When Hf2ZrTiTe8 (P2/m) is calculated with r²SCAN+rVV10 (remark: doubtful: it includes the strain energy of another functional's geometry), the energy of mixing from Hf3TiTe8 and Zr3TiTe8 in the P2/m structure is -0.458 meV/atom.